DFT results

dehydrated a-SiO2 surface carrying free OH groups (1.4 per nm²) alongside strained, exposed Si atoms, surface Si atom (bonded to 3 O, and to O of the adsorbate; 1.3 Å below the adsorbate-free surface's top heavy atom) beside reacted CO2 (inserted into a surface Si-O bond), at a coverage of 0.69/nm² | PBEsol ΔSCF on r²SCAN+rVV10 geometries (remark: its lab check passed, but had no case like this; one small patch, and a learned potential made the glass; the surface is metastable, as it has a lower form; other products may be lower) | core-level Si 2p3/2 binding energy (from the vacuum level of the adsorbate-free surface, calibrated to one measured line) 108.50 eV | core-level Si 2p3/2 binding-energy shift (relative to the substrate's own line) -0.07 eV
unpassivated silicon (100) in the p(2×2) tilted-dimer structure, surface Si atom (bonded to 3 Si, and to N of the adsorbate; 0.2 Å below the adsorbate-free surface's top heavy atom) beside intact adsorbed SiMe3(NHSiMe3), at a coverage of 0.85/nm² | HSE06 ΔSCF on r²SCAN+rVV10 geometries (remark: its lab check passed, but had no case like this; at best metastable, as a reacted form is lower) | core-level Si 2p3/2 binding energy (from the vacuum level of the adsorbate-free surface, calibrated to one measured line) 105.20 eV | core-level Si 2p3/2 binding-energy shift (relative to the substrate's own line) 0.90 eV